| compound | space group | functional | remark | result | experiment |
|---|---|---|---|---|---|
| Ta₃VO₈ | No. 8 | r2SCAN+U | - | dν/dP of the highest-wavenumber mode 3.9 cm-1/GPa; mode Grüneisen parameter γ(ω_max) 0.62; modulus of volume elasticity 141 GPa | - |
| TaOI₂ | No. 12 | r2SCAN+rVV10 | - | dν/dP of the highest-wavenumber mode 18.9 cm-1/GPa; mode Grüneisen parameter γ(ω_max) 1.23; γ_min for phonon modes with ω ≥ 50 cm-1 -0.6; modulus of volume elasticity 26 GPa | - |
| AlB2-type magnesium diboride | No. 191 | DFT (r2SCAN) | In frozen waves, with the same functional and other k-points, the mode nearest to the one at 526 cm⁻¹ lies at 547, so that frequency is doubtful | dν/dP of the highest-wavenumber mode 3.0 cm-1/GPa; mode Grüneisen parameter γ(ω_max) 0.64; γ_min for phonon modes with ω ≥ 50 cm-1 0.64; modulus of volume elasticity 149 GPa | bulk modulus 151 GPa |
| BiScO₄ | No. 65 | DFT (r2SCAN) | - | dν/dP of the highest-wavenumber mode 6.6 cm-1/GPa; mode Grüneisen parameter γ(ω_max) 1.55; γ_min for phonon modes with ω ≥ 50 cm-1 -7.0; modulus of volume elasticity 162 GPa | - |